r2SCAN gives ZnNb₃C₂ (space group P6₃/mmc) a compression modulus of 195 GPa.

r2SCAN predicts that GaY₆Se₅ (space group C2/m) has a formation energy per atom of -1.87 eV per atom.

r2SCAN predicts that Pd₃S₄ (space group Fd3̄m) has an electric field gradient (EFG) V_zz at sulfur nuclei of 0.72 ×10²¹ V/m², an electric field gradient asymmetry η at the sulfur nucleus of 0.00, an abs(C_Q) for S of 1.20 MHz and a maximum sulfur nuclear quadrupole resonance (NQR) frequency of 0.600 MHz.

r2SCAN+rVV10 predicts that C₁₅H₁₂BrNO (space group P2₁) has a theoretical change in the smallest direct energy gap per unit volumetric strain of 0.85 eV and a hydrostatic bulk modulus of 12.1 GPa.

r2SCAN predicts that UCuRbS₃ (space group Cmcm) has a volume magnetization μ_0M of 0.15 T.

r2SCAN predicts that FeCa₂Ge₂ (space group C2/m) has a Ca 3d partial density of states at the Fermi level per eV per Ca atom of 0.095, a Fe 3d partial density of states at the Fermi level per eV per Fe atom of 0.28, a Ge 4s partial density of states at the Fermi level per eV per Ge atom of 0.007 and a Ge 4p partial density of states at the Fermi level per eV per Ge atom of 0.12.

r2SCAN gives Pd9In2Bi (space group P4/mmm) an interband ε_2 averaged over 800–2500 nm of 41.

r2SCAN+rVV10 shifted to the HSE06 gap gives SiSe₂ (space group I4̄2d) an index of refraction at 589 nm for light polarized perpendicular to the c-axis of 2.67 and an index of refraction along c at a wavelength of 589 nm of 2.59.

r2SCAN+rVV10 predicts that PaRbAs₂ (space group R3̄m) has an average partial charge on rubidium by Bader partitioning of 0.75 e, an average partial charge on protactinium by Bader partitioning of 1.91 e and an average partial charge on arsenic by Bader partitioning of -1.33 e.

r2SCAN predicts that Ni₆HfGe₄ (space group P6̄m2) (remark: metallic, and in good metals electrons carry most of the heat) has a B/G ratio of 2.92, a longitudinal sound velocity of 5.24 km s⁻¹, a shear sound velocity of 2.54 km s⁻¹, a mean sound speed of 2.86 km s⁻¹, a θ_D of 362 K and a κ_L,min of 1.0 W m-1 K-1.

r2SCAN gives CuIr₂Rh₃ (space group P4/mmm) an ε′(633 nm) of -30 and an imaginary part of the dielectric constant at a wavelength of 633 nm of 36.

r2SCAN+rVV10 gives Ga₃AsSe₃ (space group Cm) a G of 29.0 GPa, a tensile modulus of 72.1 GPa, a transverse contraction ratio of 0.24, a ρ_calc of 5.13 g/cm³, a hydrostatic bulk modulus of 46.3 GPa and a universal anisotropy index A^U of 0.85.

r2SCAN gives Ga₃PtRhSc₃Ge (space group P6̄) a scandium 3d occupation number per atom of 1.8, a mean energy of the filled scandium 3d states measured from the Fermi level of -2.26 eV, a rhodium 4d occupation number per atom of 8.4, a mean energy of the filled rhodium 4d states measured from the Fermi level of -2.68 eV, a platinum 5d occupation number per atom of 8.9 and a mean energy of the filled platinum 5d states measured from the Fermi level of -3.97 eV.

HSE06 gives SnNbCl6 (space group C2/m) a maximum magnitude of the atomic-sphere moment μ(Nb) of 0.64 μ_B.

r2SCAN predicts that MnTi (space group Pm3̄m) has a G of 54.9 GPa, a tensile modulus of 136 GPa, a transverse contraction ratio of 0.23, a ρ_calc of 6.14 g/cm³, a hydrostatic bulk modulus of 85.0 GPa and a universal anisotropy index A^U of 0.13.

HSE06 gives C11H16ClN3O6S2 (space group P-1) a theoretical minimum direct band gap of 4.22 eV and a theoretical E_g^SOC of 4.22 eV.

r2SCAN gives Ac₂H₄Te (space group R3̄m) a volume of 18.9 Å³ per atom.

r2SCAN gives PuSrRb₂O₆ (space group Fm3̄m) a formation energy per atom of -2.32 eV per atom.

r2SCAN gives SnZr₄C₂As (space group P6̄m2) a Fermi-level density of states g(E_F) in the presence of SOC of 0.25 per eV per atom.

r2SCAN gives Zn₁₅Cu₂La₂ (space group R3̄m) a La 5d partial density of states at the Fermi level per eV per La atom of 1.03, a La 4f partial density of states at the Fermi level per eV per La atom of 0.11, a Cu 3d partial density of states at the Fermi level per eV per Cu atom of 0.082 and a Zn 3d partial density of states at the Fermi level per eV per Zn atom of 0.008.

r2SCAN gives Y2Al (space group I4/mmm) a density of states at the Fermi level of 0.72 per eV per atom.

r2SCAN predicts that KCuRe2O8 (space group P-3) has a ⟨V_Bader⟩(K) of 19.4 Å^3, a ⟨V_Bader⟩(Cu) of 9.7 Å^3, a ⟨V_Bader⟩(Re) of 12.4 Å^3 and a ⟨V_Bader⟩(O) of 17.2 Å^3.

r2SCAN+rVV10 predicts that CsSb (space group P2₁2₁2₁) has a G of 5.2 GPa, a tensile modulus of 14.0 GPa, a transverse contraction ratio of 0.33, a ρ_calc of 4.57 g/cm³, a hydrostatic bulk modulus of 14.0 GPa and a universal anisotropy index A^U of 1.2. When it is measured, the density is 4.58 g/cm³ (X-ray).

r2SCAN+rVV10 gives orthorhombic PbCsBr₃ an electric field gradient (EFG) V_zz at cesium nuclei of 3.70 ×10²¹ V/m², an electric field gradient asymmetry η at the cesium nucleus of 0.86, an abs(C_Q) for Cs of 0.307 MHz, a maximum cesium nuclear quadrupole resonance (NQR) frequency of 0.061 MHz, an electric field gradient (EFG) V_zz at lead nuclei of -11.1 ×10²¹ V/m² and an electric field gradient asymmetry η at the lead nucleus of 0.74.